DFT results

When the etch step (*O)2(*SiCl)SiCl + Cl(g) → (*O)(*SiCl)SiCl2 + *O• (Cl• breaking the Si-O back bond, from the Si side; O inserted in two of its back bonds) on Si(100)-(2×1) passivated with one Cl per dimer atom (two per dimer) (1.18 nm² cell) is calculated with r2SCAN+rVV10 (remark: other bonds change too; without the halogen atom's spin-orbit coupling), the ZPE(product) − ZPE(separated reactants) is 0.02 eV.

When the reaction Hf-O + NH3 → Hf-NH2 + H-O of one molecule with one Hf-O bond in amorphous La2Hf2O7 (at one 2.03 Å bond picked for a low transition state, with the attacked Hf bonded to 6 O, and the leaving O to 1 Hf and 3 La at angles of 87°, 95° and 96° to the bond) is calculated with r2SCAN+rVV10 (remark: a learned potential made the glass; other bonds change too; the attacked bond doesn't fully break), the zero-point vibrational energy correction to the reaction energy (isolated molecule and bare glass as reactants) is 0.11 eV.